Simulation summary

Zr5Si2Sb2 (Cmce) was studied in r2SCAN meta-GGA, where its elastic constant C44 equals 51.8 GPa, its elastic constant C55 equals 65.8 GPa and its elastic constant C66 equals 2.3 GPa.
Within r2SCAN meta-GGA, La3Y13O24 (C2) is found to have an elastic constant C46 of -0.6 GPa.
HfCuAl (Imma) was studied in r2SCAN meta-GGA, where its elastic constant C11 equals 261 GPa, its elastic constant C12 equals 67.7 GPa, its elastic constant C13 equals 88.7 GPa, its elastic constant C22 equals 254 GPa, its elastic constant C23 equals 76.9 GPa and its elastic constant C33 equals 247 GPa.
Sc6Pt5Ag (Immm) was studied in r2SCAN meta-GGA, where its elastic constant C44 equals 49.3 GPa, its elastic constant C55 equals 20.3 GPa and its elastic constant C66 equals 50.7 GPa.
Within r2SCAN+U, MgCoCr4O8 (I-4m2) is found to have an elastic constant C11 of 315 GPa, an elastic constant C12 of 114 GPa, an elastic constant C13 of 154 GPa, an elastic constant C33 of 257 GPa, an elastic constant C44 of 93.7 GPa and an elastic constant C66 of 54.9 GPa.
Within r2SCAN+rVV10, LiBaSb (P63/mmc) is found to have an elastic constant C11 of 73.6 GPa, an elastic constant C12 of 13.1 GPa, an elastic constant C13 of 20.4 GPa, an elastic constant C33 of 49.5 GPa and an elastic constant C44 of 28.3 GPa.
Within r2SCAN+rVV10, Ba2Bi2O2Se3 (C2/m) is found to have an elastic constant C11 of 65.5 GPa, an elastic constant C12 of 36.9 GPa, an elastic constant C13 of 26.2 GPa, an elastic constant C22 of 94.0 GPa, an elastic constant C23 of 20.1 GPa and an elastic constant C33 of 79.7 GPa.
Within r2SCAN meta-GGA, Ag4Sb (I4/m) is found to have an elastic constant C16 of -7.8 GPa.
Sr2BiGaS5 (Cmc21) was studied in r2SCAN+rVV10, where its elastic constant C11 equals 109 GPa, its elastic constant C12 equals 32.4 GPa, its elastic constant C13 equals 35.2 GPa, its elastic constant C22 equals 71.5 GPa, its elastic constant C23 equals 41.2 GPa and its elastic constant C33 equals 69.4 GPa.
MgMn2Sb4O12 (P1) was studied in r2SCAN+U, where its elastic constant C44 equals 47.3 GPa, its elastic constant C55 equals 63.6 GPa, its elastic constant C66 equals 45.1 GPa, its elastic constant C14 equals -8.1 GPa, its elastic constant C15 equals -13.5 GPa and its elastic constant C16 equals 25.3 GPa.
LuFe4Al8 (I4/mmm) was studied in r2SCAN meta-GGA, where its elastic constant C11 equals 288 GPa, its elastic constant C12 equals 39.0 GPa, its elastic constant C13 equals 43.4 GPa, its elastic constant C33 equals 271 GPa, its elastic constant C44 equals 73.1 GPa and its elastic constant C66 equals 79.5 GPa.
Within r2SCAN meta-GGA, ScZr2Ni4Ge2Si2 (Immm) is found to have an elastic constant C11 of 299 GPa, an elastic constant C12 of 109 GPa, an elastic constant C13 of 90.3 GPa, an elastic constant C22 of 276 GPa, an elastic constant C23 of 82.6 GPa and an elastic constant C33 of 312 GPa.
Within r2SCAN meta-GGA, NaPd3Ge2 (Imma) is found to have an elastic constant C11 of 228 GPa, an elastic constant C12 of 84.2 GPa, an elastic constant C13 of 90.3 GPa, an elastic constant C22 of 127 GPa, an elastic constant C23 of 68.7 GPa and an elastic constant C33 of 129 GPa.
Ti4PSe5 (C2/m) was studied in r2SCAN meta-GGA, where its elastic constant C44 equals 46.2 GPa, its elastic constant C55 equals 37.6 GPa, its elastic constant C66 equals 47.8 GPa, its elastic constant C15 equals 3.9 GPa, its elastic constant C25 equals -7.8 GPa and its elastic constant C35 equals -8.6 GPa.
KSbF4 (Pmmn) was studied in r2SCAN meta-GGA, where its elastic constant C11 equals 42.2 GPa, its elastic constant C12 equals 16.4 GPa, its elastic constant C13 equals 15.4 GPa, its elastic constant C22 equals 34.8 GPa, its elastic constant C23 equals 6.4 GPa and its elastic constant C33 equals 35.5 GPa.
Pd3Pt3Ga2 (Pmmm) was studied in r2SCAN meta-GGA, where its elastic constant C44 equals 81.1 GPa, its elastic constant C55 equals 75.5 GPa and its elastic constant C66 equals 69.8 GPa.
Within r2SCAN meta-GGA, monoclinic Zn3(BO3)2 is found to have an elastic constant C11 of 77.9 GPa, an elastic constant C12 of 70.1 GPa, an elastic constant C13 of 73.9 GPa, an elastic constant C22 of 232 GPa, an elastic constant C23 of 118 GPa and an elastic constant C33 of 239 GPa.
C8H2Cu2O6 (R-3) was studied in r2SCAN+rVV10, where its elastic constant C15 equals 0.3 GPa.
Within r2SCAN meta-GGA, NbRh4Pt4 (I4/mmm) is found to have an elastic constant C11 of 472 GPa, an elastic constant C12 of 141 GPa, an elastic constant C13 of 212 GPa, an elastic constant C33 of 402 GPa, an elastic constant C44 of 164 GPa and an elastic constant C66 of 101 GPa.
K3NdV2O8 (P21/m) was studied in r2SCAN meta-GGA (remark: elastically unstable), where its elastic constant C46 equals -3.5 GPa.
Ba3Tb2O5Cl2 (I4/mmm) was studied in r2SCAN meta-GGA, where its elastic constant C11 equals 132 GPa, its elastic constant C12 equals 76.1 GPa, its elastic constant C13 equals 38.2 GPa, its elastic constant C33 equals 102 GPa, its elastic constant C44 equals 24.3 GPa and its elastic constant C66 equals 56.2 GPa.
SrLa5Mg6 (Immm) was studied in r2SCAN meta-GGA, where its elastic constant C44 equals 32.9 GPa, its elastic constant C55 equals 8.5 GPa and its elastic constant C66 equals 33.3 GPa.
Ti6ZnAl (P4/mmm) was studied in r2SCAN meta-GGA, where its elastic constant C11 equals 165 GPa, its elastic constant C12 equals 73.7 GPa, its elastic constant C13 equals 82.6 GPa, its elastic constant C33 equals 169 GPa, its elastic constant C44 equals 83.9 GPa and its elastic constant C66 equals 81.3 GPa.
Within r2SCAN meta-GGA, Hf2ON2 (P1) is found to have an elastic constant C24 of 0.0 GPa, an elastic constant C25 of -0.4 GPa, an elastic constant C26 of -6.9 GPa, an elastic constant C34 of -0.7 GPa, an elastic constant C35 of -0.5 GPa and an elastic constant C36 of 7.8 GPa.
Ni2Pd2GeSi (P4mm) was studied in r2SCAN meta-GGA, where its elastic constant C11 equals 236 GPa, its elastic constant C12 equals 164 GPa, its elastic constant C13 equals 142 GPa, its elastic constant C33 equals 325 GPa, its elastic constant C44 equals 72.0 GPa and its elastic constant C66 equals 96.5 GPa.
Within r2SCAN+U, CoPtIrO6 (P-31c) is found to have an elastic constant C11 of 287 GPa, an elastic constant C12 of 132 GPa, an elastic constant C13 of 98.8 GPa, an elastic constant C33 of 154 GPa, an elastic constant C44 of 66.4 GPa and an elastic constant C15 of -29.0 GPa.
CsAgBr2 (Cmcm) was studied in r2SCAN+rVV10, where its elastic constant C44 equals 6.0 GPa, its elastic constant C55 equals 11.4 GPa and its elastic constant C66 equals 8.9 GPa.
Within r2SCAN meta-GGA, Y3Pd3Al (Cmcm) is found to have an elastic constant C11 of 128 GPa, an elastic constant C12 of 78.5 GPa, an elastic constant C13 of 87.1 GPa, an elastic constant C22 of 127 GPa, an elastic constant C23 of 75.8 GPa and an elastic constant C33 of 104 GPa.
MgCo2(PO4)2F2 (P-1) was studied in r2SCAN+U, where its elastic constant C11 equals 202 GPa, its elastic constant C12 equals 47.2 GPa, its elastic constant C13 equals 60.6 GPa, its elastic constant C22 equals 231 GPa, its elastic constant C23 equals 54.1 GPa and its elastic constant C33 equals 138 GPa.
Within r2SCAN meta-GGA, La8CuZn2 (C2/m) is found to have an elastic constant C46 of -1.2 GPa.
Mg2CuAuAs2 (Pm) was studied in r2SCAN meta-GGA, where its elastic constant C44 equals 25.2 GPa, its elastic constant C55 equals 24.8 GPa, its elastic constant C66 equals 33.5 GPa, its elastic constant C15 equals -13.0 GPa, its elastic constant C25 equals 13.4 GPa and its elastic constant C35 equals 1.1 GPa.
MoAl5 (P6322) was studied in r2SCAN meta-GGA, where its elastic constant C11 equals 259 GPa, its elastic constant C12 equals 67.9 GPa, its elastic constant C13 equals 61.7 GPa, its elastic constant C33 equals 300 GPa and its elastic constant C44 equals 114 GPa.